Task: estimate the DFT-r2SCAN result for LiFeF3 [Cmc21].
Answer: crystallographic density D$_{x}$ 3.60 g cm⁻³, energy relative to competing phases 39 meV per atom and atomisation energy per atom 4.44 eV per atom